First-principles data

r2SCAN meta-GGA predicts that the monoclinic LiBaBS$_3$(11-1) surface (space group #14) has a surface formation energy of 0.30 J m-2.

r2SCAN+U gives monoclinic IrVO$_5$ (space group #15) a bulk modulus of 66 GPa.

r2SCAN+rVV10 predicts that monoclinic La$_2$Ti$_2$O$_7$ has a bulk modulus of 152 GPa.

r2SCAN meta-GGA predicts that the (110) surface of Zr3MoN6 (space group Cmc21) has a surface formation energy of 0.98 J m-2.